DFT results

1. Rb2CuCl4 (rubidium tetrachlorocuprate) (space group Cmce): PBE0 formation energy -1.53 eV atom⁻¹
2. BaAl4Se7 (space group Pc), on the r2SCAN+rVV10 structure: G0W0@r2SCAN calculated minimum direct band gap 4.12 eV
3. 1T-hafnium ditelluride (space group P-3m1): revTPSS V/N 29.8 Å3/atom
4. ZrS3 (zirconium trisulfide) (space group P21/m): LDA frequency of the highest optical mode at Γ with LO–TO splitting 509 cm⁻¹